DFT results

Formula & Space group & System & Functional & Remark & Result \\
\hline
ordered MnSe0.5Te0.5 & P-6m2, hexagonal & - & PBEsol & - & lattice constant a 3.811 Å; c 6.233 Å \\
RuIn3 (001) & P42/mnm, tetragonal & slab thickness = 7.2 Å & PBE & - & vacuum work function 4.2 eV \\
HfNi2Si2 & I4/mmm, tetragonal & Ga(Si) center, 1/10 substitution & PBE & - & average DOS within approximately ±0.4 eV of the Fermi level 0.556 states/eV per atom \\
InAs & - & (110) film, about 13 Å thick & HSE06 & - & ionization energy 5.2 eV \\
VMoN2 (11-20) & P-6m2, hexagonal & slab thickness = 5.6 Å & r2SCAN & - & vacuum work function 3.8 eV \\
K2SnAs2 & C2/c, monoclinic & Sb(Sn) center, 1/6 substitution & r2SCAN+D3(BJ) & - & net spin magnetisation per cell 1 Bohr magnetons; maximum site-projected spin moment 0.091 Bohr magnetons \\
ScTaB4 & Pmmm, orthorhombic & - & RPBE & - & average DOS within approximately ±0.4 eV of the Fermi level 0.117 states/eV per atom \\
KGaF4 (100) & I-4m2, tetragonal & slab thickness = 14.9 Å & PBEsol & doubtful: the pseudopotential, basis or grid may have caused an error & average nearest-neighbor distance 1.968 Å; closest atom–atom distance 1.830 Å \\
SnPtS2Te2 & P2/m, monoclinic & Br(Te) center, dopant: Br, 25% & LDA & - & average DOS within approximately ±0.4 eV of the Fermi level 0.340 states/eV per atom \\
K2PdF4 (001) & I4/mmm, tetragonal & slab thickness = 19.2 Å & PBE & doubtful: it includes the strain energy of another functional's geometry & surface energy γ 0.2 J/m^2 \\
Li2WO4 & Fd-3m, cubic & neutral O(i) center, 28-site supercell & PBEsol & - & largest host-atom relaxation distance 0.756 Å \\
Mg3Zn2O5 & R-3m & In substituting for Mg (site 2 of 2), 1 in 12 & PBE & - & substitution energy 4.7 eV \\